According to r2SCAN, NaPb4S5 [I4/m, tetragonal] has an ω_log (r2SCAN) of 13.3 meV, a λL (clean limit, r2SCAN) of 90 nm, a coherence length ξ of the defect-free superconductor calculated with the r2SCAN functional of 192 nm, a r2SCAN superconducting gap anisotropy on the Fermi surface of 49 % and a twice the first moment of the Eliashberg function α²F(ω) in r2SCAN of 150 meV². According to r2SCAN, Nb2W [Cmme, orthorhombic] has an ω_log (r2SCAN) of 14.7 meV, a λL (clean limit, r2SCAN) of 38 nm, a coherence length ξ of the defect-free superconductor calculated with the r2SCAN functional of 40 nm, a r2SCAN superconducting gap anisotropy on the Fermi surface of 54 % and a twice the first moment of the Eliashberg function α²F(ω) in r2SCAN of 314 meV². At the r2SCAN level, MoB3 [R-3m] shows an ω_log (r2SCAN) of 47.9 meV and a twice the first moment of the Eliashberg function α²F(ω) in r2SCAN of 1008 meV². At the r2SCAN level, AlGeY [P6_3/mmc, hexagonal] shows an ω_log (r2SCAN) of 15.0 meV and a twice the first moment of the Eliashberg function α²F(ω) in r2SCAN of 128 meV². At the r2SCAN level, Li2MgPb [Fm-3m, cubic] shows an ω_log (r2SCAN) of 9.6 meV, a λL (clean limit, r2SCAN) of 48 nm, a coherence length ξ of the defect-free superconductor calculated with the r2SCAN functional of 2828 nm and a twice the first moment of the Eliashberg function α²F(ω) in r2SCAN of 160 meV². According to r2SCAN, Hg4Ir [Im-3m, cubic] has an ω_log (r2SCAN) of 6.5 meV, a λL (clean limit, r2SCAN) of 64 nm, a coherence length ξ of the defect-free superconductor calculated with the r2SCAN functional of 810 nm and a twice the first moment of the Eliashberg function α²F(ω) in r2SCAN of 35 meV². At the r2SCAN level, half-Heusler MgAuSn [F-43m] shows an ω_log (r2SCAN) of 12.2 meV and a twice the first moment of the Eliashberg function α²F(ω) in r2SCAN of 83 meV². According to r2SCAN, GaInPdTe3 [P3m1, trigonal] has an ω_log (r2SCAN) of 9.7 meV, a λL (clean limit, r2SCAN) of 56 nm, a coherence length ξ of the defect-free superconductor calculated with the r2SCAN functional of 107 nm, a r2SCAN superconducting gap anisotropy on the Fermi surface of 53 % and a twice the first moment of the Eliashberg function α²F(ω) in r2SCAN of 95 meV². At the r2SCAN level, Si2Tc2Th [I4/mmm, tetragonal] shows an ω_log (r2SCAN) of 12.7 meV, an intrinsic London penetration depth of 58 nm, a coherence length ξ of the defect-free superconductor calculated with the r2SCAN functional of 65 nm, a r2SCAN superconducting gap anisotropy on the Fermi surface of 69 % and a twice the first moment of the Eliashberg function α²F(ω) in r2SCAN of 273 meV². At the r2SCAN level, LuYHg2 [Fm-3m] shows an ω_log (r2SCAN) of 7.3 meV, a λL (clean limit, r2SCAN) of 49 nm, a coherence length ξ of the defect-free superconductor calculated with the r2SCAN functional of 1090 nm and an electron–phonon coupling constant times mean square phonon energy of 43 meV². According to r2SCAN, AlB2-type YB2 [P6/mmm] has an ω_log (r2SCAN) of 39.2 meV, a λL (clean limit, r2SCAN) of 45 nm, a coherence length ξ of the defect-free superconductor calculated with the r2SCAN functional of 738 nm, a r2SCAN superconducting gap anisotropy on the Fermi surface of 76 % and a twice the first moment of the Eliashberg function α²F(ω) in r2SCAN of 1009 meV². At the r2SCAN level, BaP2Ru2 [I4/mmm, tetragonal] shows an ω_log (r2SCAN) of 18.6 meV and a twice the first moment of the Eliashberg function α²F(ω) in r2SCAN of 158 meV².